Simulation summary

Formula  System  Functional  Remark  Energy change from the bare film (per O added as a peroxide, taking up O2, negative if favorable) [eV]
a free-standing (100) film of 8 cation layers cut from tetragonal (P42/nmc) ZrO2  indexed on a 3.6 × 3.6 × 5.2 Å cell, with 3 × (O added as a peroxide) on each face per 37 Å² cell  PBEsol on r2SCAN+rVV10 geometries  not checked against measurements; it may have no barrier to the lower form; rough, as the bare film leaves this phase; only metastable  0.576